DFT results

- Cr4Bi3YO14 (No. 166): PBE+U cell parameter a 7.221 Å, cell length c 17.71 Å
- TiSiC2 (R3m): HSE06+D3(BJ) calculated energy band gap 2.06 eV
- TaNbCSi (No. 160), at 10 GPa: DFT-r2SCAN cell parameter a 3.117 Å, cell length c 19.25 Å, calculated density 9.651 g/cm³, mean nearest-neighbour (NN) spacing 2.290 Å
- RuZrHf2N4 (No. 47): SCAN volume per atom 11.2 Å3/atom
- GeSb2SeTe3 (No. 44): DFT-PBEsol minimum optical phonon frequency ω_min at the Γ point (imaginary modes negative) -80.89 cm^-1
- Al2FeLuO6 (No. 123), at 2.5 GPa: DFT-PBEsol average DOS within approximately ±0.2 eV of the Fermi level 0.176 states/eV per atom, near-E_F spin polarization -71.74 %, largest on-site spin moment 3.737 μ_B
- ordered Sn0.5Ge1.5SiN4 (No. 6), [100] axis strained uniaxially by -1%: DFT-PBEsol cell parameter a 7.829 Å, cell length b 3.076 Å, cell length c 8.040 Å, calculated density 4.922 g/cm³, mean nearest-neighbour (NN) spacing 1.798 Å, minimum first-shell distance around Si 1.704 Å
- PbYPS (No. 123), biaxial ε_∥ = -1.5%, (001) plane: DFT-PBE minimum optical phonon frequency ω_min at the Γ point (imaginary modes negative) 62.64 cm^-1